Calculated properties

In6PAs5 (Cm), neutral vacant As site (site 2 of 5), pure-element reservoirs, 36-atom supercell
functional: GGA-PBEsol
remark: doubtful
formation enthalpy: 2.4 eV

HfZr2N3 (P-3m1), neutral vacant Hf site, pure-element reservoirs, 24-atom supercell
functional: LAK
remark: doubtful: it includes the strain energy of another functional's geometry
formation enthalpy: 1.6 eV

MoSSe (P-6m2), neutral vacant Mo site (next to 6 S), pure-element reservoirs, 24-atom supercell
functional: revPBE
remark: doubtful: it includes the strain energy of another functional's geometry
formation enthalpy: 6.4 eV

BiSb3SeTe5 (Cm), neutral Sb self-interstitial, pure-element reservoirs, 30-atom supercell
functional: DFT-LDA
formation enthalpy: 2.3 eV